Ti_3 on clean GaN(10-10) (lowest-energy structure found, unreacted with the surface) was studied in r2SCAN+rVV10 (remark: this method missed its lab check; rests on an intact structure that is metastable against reacting with the surface), where its binding energy per atom relative to isolated adatoms (positive = bound) equals 0.10 eV, its ΔE for detaching one adatom to infinite separation on the surface equals -0.03 eV, its formation energy per atom relative to the bulk metal equals 0.39 eV and its average binding energy per atom of the supported cluster, free-atom reference (positive = bound) equals 4.49 eV.

Within r2SCAN+rVV10, Co_3 on clean ZrN(100) (lowest-energy structure found, unreacted with the surface) (remark: this method missed its lab check; its magnetic state differs between methods) is found to have a binding energy per atom relative to isolated adatoms (positive = bound) of 0.47 eV, a ΔE for detaching one adatom to infinite separation on the surface of 0.62 eV and an average binding energy per atom of the supported cluster, free-atom reference (positive = bound) of 3.42 eV.

an adsorbed molybdenum cluster of 4 atoms on graphene (lowest-energy structure found, unreacted with the surface) was studied in r2SCAN+rVV10 (remark: this method missed its lab check), where its binding energy per atom relative to isolated adatoms (positive = bound) equals 2.20 eV, its formation energy per atom relative to the bulk metal equals 3.50 eV, its average binding energy per atom of the supported cluster, free-atom reference (positive = bound) equals 2.49 eV and its dissociation energy into adsorbed 2-atom and 2-atom clusters equals 3.68 eV.

Within RPBE, Rh2 cluster on W(110) (lowest-energy structure found, unreacted with the surface) (remark: the same calculation in r2SCAN+rVV10 missed its lab check) is found to have a binding energy per atom relative to isolated adatoms (positive = bound) of -0.01 eV, a ΔE for detaching one adatom to infinite separation on the surface of -0.02 eV, a formation energy per atom relative to the bulk metal of -0.76 eV and an average binding energy per atom of the supported cluster, free-atom reference (positive = bound) of 5.75 eV.